Computed values

Calculations on CeHf3O8 [Pm-3m] with DFT (PBE) yield a max. Γ phonon freq. (computed cell) of 664.8 cm-1.

With DFT (PBE), we obtain for AlMg2O6Ta [Fm-3m] a max. Γ phonon freq. (computed cell) of 941.8 cm-1.

Calculations on MgSiAsP [I212121] with DFT (LDA) (remark: doubtful) yield a max. Γ phonon freq. (computed cell) of 473.2 cm-1.

With DFT (LDA), we obtain for a sheet of Ge2SeS a max. Γ phonon freq. (computed cell) of 314.9 cm-1 and a mixing enthalpy ΔH_mix with respect to GeSe and GeS in the same 2D structure of 7.146 meV atom⁻¹.

Calculations on GeO4Si [P6_3] with MACE-MPA-0 (machine-learned potential) yield a max. Γ phonon freq. (computed cell) of 1142 cm-1.

With PET-OMat-S+D3(BJ) (machine-learned potential), we obtain for AlGa2InN10Sc6 [Amm2] a max. Γ phonon freq. (computed cell) of 680.1 cm-1 and an enthalpy of mixing ΔH_mix from the I4mm end members Sc3GaAlN5 and Sc3GaInN5 of 8.990 meV atom⁻¹.

Calculations on AlBN2 [P-4m2] with DFT (PBE) yield a max. Γ phonon freq. (computed cell) of 926.8 cm-1.

With DFT (PBEsol), we obtain for rock-salt RbCl [Fm-3m] a max. Γ phonon freq. (computed cell) of 125.0 cm-1.

Calculations on SiSn3 [P-4m2] with PET-OMat-S (machine-learned potential) yield a max. Γ phonon freq. (computed cell) of 300.3 cm-1 and a ΔE_mix vs. Fd-3m Si and Fd-3m Sn of 115.6 meV atom⁻¹.

Calculations on Cd2MgHgS2Te2 [Cm] with PET-OMat-S+D3(BJ) (machine-learned potential) yield a max. Γ phonon freq. (computed cell) of 298.8 cm-1 and an enthalpy of mixing ΔH_mix from the P3m1 end members CdHgSTe and CdMgSTe of -12.35 meV atom⁻¹.

Calculations on CrLa4O12W [Amm2] with PET-MAD-S 1.6 (machine-learned potential) yield a max. Γ phonon freq. (computed cell) of 988.5 cm-1.

Calculations on B1 AlN with DFT (PBE) yield a max. Γ phonon freq. (computed cell) of 704.9 cm-1.